Calculated properties

Calculations on a neutral Li vacancy in monoclinic lithium carbonate (pure-element reservoirs, 36-atom supercell) with MACE-MPA-0 (machine-learned potential) yield a defect formation energy of 3.87 eV.